Simulation summary

HSE06 hybrid DFT gives S on C's site next to S on C's site in C (Fd-3m) (charge +1, spin 1/2, about C2h symmetry, nucleus: C with 4 C at 1.53 to 1.57 Å, 2.55 Å from the atom with the most spin, mean of 4 alike) a principal ¹³C hyperfine value (smallest in size) of 5.55 MHz, a principal ¹³C hyperfine value (middle in size) of 5.95 MHz, a principal ¹³C hyperfine value (largest in size) of 7.86 MHz and a core-polarization part of the isotropic ¹³C hyperfine coupling of 0.58 MHz.

HSE06 hybrid DFT predicts that vanadium (V, which isn't a vacancy) on Si's site next to interstitial F in 4H-SiC (P63mc) (4H polytype, charge -1, spin 1/2, on the hexagonal site of Si, about Cs symmetry, nucleus: C with 3 Si at 1.83 to 1.90 Å and 1 V at 2.03 Å, 2.03 Å from the atom with the most spin, mean of 3 alike) (remark: a mean over unlike nuclei or directions) has a principal ¹³C hyperfine value (smallest in size) of -17.1 MHz, a principal ¹³C hyperfine value (middle in size) of -19.2 MHz, a principal ¹³C hyperfine value (largest in size) of -23.4 MHz and a core-polarization part of the isotropic ¹³C hyperfine coupling of 4.89 MHz.